DFT results

Task: estimate the PBEsol result for the (010) surface of YSc3InN5 [Imm2] (9.2 Å film).
Answer: surface energy per unit area 1.10 J m-2